First-principles data

At the PBEsol+DMFT level, GdNi4Ge (Cmmm, #65) shows a maximum dynamically screened moment of a d shell in the paramagnetic state of 0.070 μ_B, a max. instantaneous d moment of 1.011 μ_B and a mass enhancement factor of 1.335.